crystal; space group; case; functional; remark; direct nonradiative multiphonon hole capture cross section at T = 300 K, initial charge state 0 [cm²]; direct nonradiative multiphonon hole capture cross section at T = 150 K, initial charge state 0 [cm²]; direct nonradiative multiphonon hole capture cross section at T = 450 K, initial charge state 0 [cm²]; Cp (300 K, direct multiphonon capture, defect charge q = 0 before capture) [cm³/s]; apparent activation energy Eσ for hole capture at charge 0, from the cross-section near 300 K [eV]
wurtzite GaN; P63mc; As on Ga's site, net spin 1 μB at charge +1 and 0 μB at charge 0; HSE06 + one-dimensional multiphonon theory; "one charge is never the lowest (negative U); one vibration describes it poorly; from an extrapolated curve; such values missed their lab check badly, and real capture can be far faster"; 5e-20; 1.7e-20; 1.6e-19; 5.1e-13; 0.06